Compound & Theory & Remark & ΔEr (each adsorbed species calculated separately) [eV] \\
\hline
elementary step C2H6_ad → 2 CH3_ad on Si-terminated NiSi2(111) & optB88-vdW//rev-vdW-DF2 & not checked against measurements & -1.00 \\
*Rh(CH2CHCH) → *Rh + *CH2CHCH on Rh(211) & optB88-vdW//rev-vdW-DF2 & this method puts whole depositions too far uphill & 0.18 \\
scission of SiH2F2* into SiHF2* and H* on the (011) face of IrSi terminated by Si (axes b < a < c) & RPBE//rev-vdW-DF2 & not checked against measurements & -1.33 \\
Al(C2H5)2Cl* → Al(C2H5)Cl* + C2H5* on Al-terminated γ-TiAl(110) & RPBE//rev-vdW-DF2 & this method puts whole depositions too far uphill & -0.21 \\